First-principles data

DFT (LDA) run on Ni2Cu3 [R-3m], Pt at the Ni position (Pt_Ni), 12.5% Pt finished: density of states within about 0.4 eV of the Fermi energy = 0.784 states/eV per atom
WC run on Co3Pt2Al [P2/m] finished: density of states within about 0.4 eV of the Fermi energy = 1.222 states/eV per atom, spin polarisation near the Fermi level = -61.77 %, maximum local spin moment = 1.596 μ_B
DFT-r2SCAN run on monoclinic Ni3Se4 finished: density of states within about 0.4 eV of the Fermi energy = 0.603 states/eV per atom
rev-vdW-DF2 run on cubic Laves phase YIr2, Zr at the Y position (Zr_Y), 25% Zr (remark: doubtful: the average over energy may be far from the value at the Fermi level itself, and can even change the other way) finished: density of states within about 0.4 eV of the Fermi energy = 0.759 states/eV per atom
DFT-PBEsol run on Hf3ZrTi4Si8 [Pm], neutral Si vacancy (V_Si) (site 6 of 8), 32-atom cell finished: density of states within about 0.4 eV of the Fermi energy = 0.473 states/eV per atom
TPSS run on Sr2AlGaGe2 [Pmm2] finished: density of states within about 0.4 eV of the Fermi energy = 0.406 states/eV per atom
DFT (LDA) run on Ta3Sn [Pm-3n] (remark: doubtful) finished: density of states within about 0.4 eV of the Fermi energy = 0.919 states/eV per atom
DFT-PBE run on NbSi3C4 [P3m1], N at the C position (N_C) (site 2 of 4), 1 in 16 finished: density of states within about 0.4 eV of the Fermi energy = 0.268 states/eV per atom
DFT (LDA) run on Ta3CN2 [R32], Ti at the Ta position (Ti_Ta), 1 in 12 finished: density of states within about 0.4 eV of the Fermi energy = 0.477 states/eV per atom
DFT-r2SCAN run on TaMoS4 [P-6m2], neutral Ta-on-Mo antisite (Ta_Mo), 24-atom cell (remark: doubtful) finished: density of states within about 0.4 eV of the Fermi energy = 0.427 states/eV per atom
DFT-PBE run on Ni4AgCuSn2 [R-3m], neutral Cu vacancy (V_Cu), 32-atom cell finished: density of states within about 0.4 eV of the Fermi energy = 0.560 states/eV per atom
DFT-PBE run on 211 MAX phase V2AlC finished: density of states within about 0.4 eV of the Fermi energy = 0.572 states/eV per atom